According to optB86b-vdW on r2SCAN geometries, La diffusing by the vacancy mechanism in IrSi (iridium monosilicide) (space group Pnma, #62) (at a Si lattice site with a paired Si vacancy, cell axes ordered b < a < c, rich limits bounded by the pure elements or by spontaneously forming vacancies, no competing compounds included) (remark: the same calculation in r2SCAN missed its lab check; may not be converged with the cell's size; an upper bound; diffusion in real samples may be far faster) has an activation energy for diffusion including vacancy formation in the iridium-rich limit of 1.82 eV and an activation energy for diffusion including vacancy formation in the silicon-rich limit of 3.11 eV.

At the ωB97M-V/SMD//B3LYP-D4 level, the aqueous cleavage of the Si-O bond of Si(CH=CH2)(CH3)2-OSiH3 (a cluster model of a silylated oxide or low-k film) by acid hydrolysis with H3O⁺ (3 further explicit waters, etchant at 1 mol/L, direct path with no adduct) (remark: this method missed its lab check; probably too high, as the hydronium must stay beside the bond) shows a relative Gibbs energy of the pre-reactive complex (25 °C, separated reactants as zero) of 33.2 kJ/mol, a TS ΔG relative to infinitely separated reactants, Si-O bond formation, Si-O bond cleavage and H transfer, 25 °C of 91.3 kJ/mol and a free energy of the product complex with respect to the isolated reactants at 25 °C of 45.7 kJ/mol.

At the PBEsol on HSE06 geometries level, the N–Mg complex (N_{O}–Mg_{Ti}) in anatase titania (charge 0, spin 1/2, about Cs symmetry, nucleus: O with 3 Ti at 1.91 to 1.99 Å, 2.69 Å from the atom with the most spin, mean of 2 alike) shows an a_iso(¹⁷O) of -4.22 MHz, an A_dip(¹⁷O) (A∥ = A_iso + 2A_dip) of -3.06 MHz, a ¹⁷O quadrupole coupling constant of -0.68 MHz and a spin-up minus spin-down electron count in the atom's Voronoi cell of 0.019 electrons.

According to r2SCAN, C on Si's site next to P on Si's site in 4H-SiC (space group P63mc) (4H polytype, charge -1, C1 symmetry, local vibrational mode: the only one found about its light atoms, mainly a stretch of C-P) (remark: further local modes may be missing; may lie within the host's longitudinal optical band) has a ν_harm of 1012 1/cm and a harmonic vibrational frequency with carbon-13 substituted for carbon-12 at a neighbouring site 1.71 Å from the defect's phosphorus atom of 983 1/cm.

According to r2SCAN on an unrelaxed geometry taken from a crystal, gaseous Cr(C10H9)2 (C10H9 has SMILES Cc1cc2cccc[c-]2c1) (from the crystal with space group P21/c, 2 formula units per primitive cell) has a S = 1 − S = 2 energy difference of 54 kJ/mol and a S = 0 − S = 2 energy difference of 157 kJ/mol.

According to HSE06, the H–Al complex (H_{i}–Al_{Si}) in HfSiO4 (hafnium orthosilicate) (space group I41/amd, #141) (charge -1, spin 1/2, about C1 symmetry, nucleus: O with 1 Al at 1.74 Å and 2 Hf at 2.04 to 2.15 Å, 2.13 Å from the atom with the most spin) (remark: this charge is never the stable one) has an a_iso(¹⁷O) of -39.1 MHz, an A_dip(¹⁷O) (A∥ = A_iso + 2A_dip) of -9.53 MHz, a ¹⁷O quadrupole coupling constant of 1.44 MHz, an asymmetry parameter η of 0.64, a spin-up minus spin-down electron count in the atom's Voronoi cell of 0.054 electrons and a PAW-sphere s spin population of the atom of 0.005 electrons.

According to r2SCAN, TaSi2 (tantalum disilicide) (space group P6222, #180) (C40 phase, under uniaxial tensile stress along [0001]) has a Cauchy stress at 1% tensile strain of 4.30 GPa, a Cauchy stress at 2.5% tensile strain of 9.98 GPa, a Cauchy stress at 5% tensile strain of 17.6 GPa, a Cauchy stress at 7.5% tensile strain of 23.4 GPa, a Cauchy stress at 10% tensile strain of 28.5 GPa and a Cauchy stress at 12.5% tensile strain of 32.7 GPa.

According to r2SCAN+rVV10, one H2O molecule on suspended graphene containing a double vacancy whose 4 edge atoms are replaced by N (remark: r2SCAN+rVV10 missed its lab check on the few such cases measured; the molecule can also react with the sheet) has a physisorption binding energy Eb (negative for a bound state) of -0.520 eV.